DFT results

At the r2SCAN level, monoclinic ZnCm2TiO6 [#14] shows a formation energy of -3.14 eV/atom.
At the r2SCAN+rVV10 level, monoclinic TiTeSe4 [#10] shows a formation energy of -0.63 eV/atom.
According to r2SCAN, tetragonal SmAgS2 [#96] has a formation energy of -1.54 eV/atom.
According to r2SCAN, tetragonal Nb2CuZn [#123] has a formation energy of -0.02 eV/atom.
At the r2SCAN level, tetragonal NbRhPd2 [#123] shows a formation energy of -0.44 eV/atom.
At the r2SCAN+rVV10 level, monoclinic Na2H2P2O7·6H2O [#15] shows a formation energy of -1.52 eV/atom. Measurements on Na2H2P2O7(H2O)6 (phase not stated) find a formation enthalpy of -1085.5 kcal/mol (298 K).
According to r2SCAN, monoclinic Cs3LuV2O8 [#11] has a formation energy of -2.79 eV/atom.
According to r2SCAN, rhombohedral Li4Sn3S8 [#166] has a formation energy of -0.93 eV/atom.
At the r2SCAN level, hexagonal BaCu2Zn3 [#191] shows a formation energy of -0.10 eV/atom.
At the r2SCAN+rVV10 level, Cs2CuNbS4 [Fddd] shows a formation energy of -1.30 eV/atom.
According to r2SCAN+rVV10, monoclinic SbH3C2O4F6 [#9] has a formation energy of -1.71 eV/atom.
At the r2SCAN level, orthorhombic Zr3Ta [#63] shows a formation energy of 0.12 eV/atom.
According to r2SCAN, rhombohedral Sc3Rh4Sb [#166] has a formation energy of -0.95 eV/atom.
According to r2SCAN+rVV10, hexagonal Na3Ba3SbAs2 [#189] has a formation energy of -1.08 eV/atom.
According to r2SCAN, La4RhZn3 [P4/mmm] has a formation energy of -0.41 eV/atom.
According to r2SCAN+rVV10, Rb3K3CaBr8 [R-3m] has a formation energy of -2.04 eV/atom.
According to r2SCAN, orthorhombic La3InSn2 [#62] has a formation energy of -0.79 eV/atom.
According to r2SCAN+U, monoclinic Li4Cr3Nb2V3O16 [#8] has a formation energy of -2.60 eV/atom.
According to r2SCAN, monoclinic Mg2VAu8 [#12] has a formation energy of -0.29 eV/atom.
According to r2SCAN+rVV10, monoclinic Rb2NaTl3I6 [#12] has a formation energy of -1.15 eV/atom.
At the r2SCAN level, Li6Pt2Cu [R-3m] shows a formation energy of -0.39 eV/atom.
At the r2SCAN+rVV10 level, GaSnTe [R-3m] shows a formation energy of -0.20 eV/atom.
According to r2SCAN, monoclinic MgIrGa4 [#12] has a formation energy of -0.28 eV/atom.
At the r2SCAN level, orthorhombic CaAuCdIn [#36] shows a formation energy of -0.59 eV/atom.